Simulation summary

1. CSi₃ [P3m1]: HISS+SOC near-Fermi-level density of states (DOS, window half-width ≈ 0.4 eV) 0.082 states/eV per atom
2. Cu₄CdSrO₆ [Pmm2]: PBEsol near-Fermi-level density of states (DOS, window half-width ≈ 0.4 eV) 0.295 states/eV per atom, G_H 28.29 GPa, Hill Young's modulus E_H 76.11 GPa, ω_max(Γ) of the simulation cell 611.2 cm-1, Voigt-Reuss-Hill Poisson ratio ν_VRH 0.345, longitudinal sound velocity v_l (polycrystalline) 4.423 km/s